Within DFT-PBEsol, grain boundary diffusion of N along the Σ5 (310)[001] symmetric tilt grain boundary in fcc Ir (remark: the same calculation in r2SCAN missed its lab check) is found to have a migration barrier of the interstitial N (along [001]) of 0.88 eV and a migration barrier of the interstitial N (along [1-30]) of 0.99 eV.
Within RPBE, N diffusion along the Ru(0001)/Ti-terminated TiN(111) coincidence interface (matched at 16:13 surface cells, rotated by 13.9°, TiN strained by 0.3% and 0.3%) (remark: the same calculation in r2SCAN missed its lab check; an idealized interface) is found to have a migration barrier of the interstitial N (along [2-1-10]) of 2.30 eV and a migration barrier of the interstitial N (along [01-10]) of 2.30 eV.